[PBEsol] rock-salt MgS (#225): directional harmonic mean hole mass ⟨1/m_h*⟩⁻¹ = 0.484 m_0
[LDA] Ge1 Hf1 O4 (#65), -1% biaxial strain in the (001) plane: lattice parameter a = 6.390 Å, unit-cell edge length b = 6.510 Å, cell parameter along the c axis = 3.043 Å, density ρ = 8.267 g/cc, mean nearest-neighbour distance = 1.912 Å, shortest O–X distance (X in the first shell) = 1.855 Å
[PBEsol] Hg1 Mg3 S2 Se2 (#25) (remark: doubtful): directional harmonic mean hole mass ⟨1/m_h*⟩⁻¹ = 0.497 m_0
[PET-OMat-S (machine-learned potential)] Co1 Pd1 Pt2 Si4 (#6), -1% biaxial strain in the (100) plane: average volume per atom = 14 Å3/atom